Formula, Symmetry, Functional, Result
YLu3Zn4P4O4, Pm, GGA-PBEsol, directional harmonic mean hole mass ⟨1/m_h*⟩⁻¹ 0.340 m_e; mixing energy relative to LuZnPO and YZnPO in the R-3m structure 0.384 meV atom⁻¹
Sc2LiAgHf2Se8, "Imm2, No. 44", GGA-PBEsol, directional harmonic mean hole mass ⟨1/m_h*⟩⁻¹ 0.309 m_e; mixing energy relative to ScLiHfSe4 and ScAgHfSe4 in the Imma structure 0.421 meV atom⁻¹